Formula & System & Theory & Remark & Shortest O–Al bond length [Å] & Maximum O–Al bond length [Å] \\
\hline
bare (0001) surface of α-Al$_2$O$_3$ & surface O atom (bonded to 5 Al; 2.2 Å below the adsorbate-free surface's top heavy atom; one of 2 alike) beside reacted HCOOH (split into CHO2 (on Al) and H (on O)), surface coverage 0.73 nm⁻² & r2SCAN+rVV10 & other products may be lower & 1.87 & 2.16 \\